Calculated properties

We ran DFT-LDA on a 2D sheet of ThOHCl (space group R-3m) (2 monolayers) and found that its ionization potential is 7.91 eV. When the (001) face of HfS2 (space group Fd-3m) (7.7 Å thick film) is calculated with r²SCAN, the ionization potential is 6.00 eV. We ran MS0 on the (11-20) face of HgGeSe (space group P3m1) (9.8 Å thick film) and found that its ionization potential is 4.70 eV. When the (110) face of ZnCdTe2 (space group Pmc21) (7.7 Å thick film) is calculated with HSE12, the ionization potential is 5.95 eV.